First-principles data

Sm5In2Te2 [Cmce] by r²SCAN+rVV10 (remark: 4f moments left out) -> net magnetization 0.3 μB per atom
Y4BiIn3(AsO4)8 [I-42m] by B3LYP -> net magnetization 0.0 μB per atom
Sc7NbB16 [P6/mmm] by r²SCAN -> net magnetization 0.0 μB per atom
BaSrAs3 [Pnna] by r²SCAN+rVV10 -> net magnetization 0.0 μB per atom
SrCu2Ga3 [Cmcm] by r²SCAN -> net magnetization 0.0 μB per atom
Ruddlesden-Popper Sr3Fe2O6 by r²SCAN+rVV10 -> net magnetization 0.0 μB per atom
VZn6 [R-3] by r²SCAN+rVV10 -> net magnetization 0.0 μB per atom
Ba8SrAu4RuO16 [Cm] by r²SCAN (remark: the magnetic order is undecided) -> net magnetization 0.1 μB per atom
K4BaI6 [R-3c] by r²SCAN+rVV10 -> net magnetization 0.0 μB per atom
Li3SbS4 [Pmn21] by HSE06+D3 -> net magnetization 0.0 μB per atom
Sc8OsPt2 [C2/m] by r²SCAN -> net magnetization 0.0 μB per atom
AgCu2AsTe4 [I-42m] by HSE -> net magnetization 0.0 μB per atom
Ce5Zr3O16 [C222] by r²SCAN+rVV10 -> net magnetization 0.0 μB per atom
K2SrV4O12 [P4/nbm] by r²SCAN+U -> net magnetization 0.0 μB per atom
Ir2Pd [Immm] by r²SCAN -> net magnetization 0.0 μB per atom
half-Heusler YPdSb by r²SCAN -> net magnetization 0.0 μB per atom